Calculated properties

Y2C3N6 in R-3c, +2.4% biaxial strain in the (0001) plane | HSE06 | εzz (z normal to the (0001) plane): -1.258 %
Cd5SSeTe3 in Cm, #8, +4.5% biaxial strain in the (001) plane | PBEsol | cell volume per atom: 31.5 A^3/atom
SrNi2P2 in I4/mmm, #139 | SevenNet-l3i5 (machine-learned potential) | shear modulus (VRH average): 24.29 GPa | polycrystalline Young's modulus (Hill): 64.17 GPa | stiffness matrix element C11: 142.2 GPa | stiffness matrix element C12: 19.26 GPa | stiffness matrix element C13: 51.27 GPa | stiffness matrix element C33: 55.12 GPa
In6N5As in P31m, #157, -1.6% uniaxial strain along [11-20] | BEEF-vdW | E_strain: 1.741 meV per atom | applied uniaxial stress (σ > 0 for tension): -1.879 GPa